{"formula": "grain boundary diffusion of S in bcc Mo along the Σ3(112)[1-10] symmetric tilt boundary", "xc": "DFT (PBEsol)", "remark": "the same calculation in r2SCAN missed its lab check", "Em of the S interstitial/interstitialcy along [1-10] [eV]": 1.35, "Em of the S interstitial/interstitialcy along [11-1] [eV]": 1.42}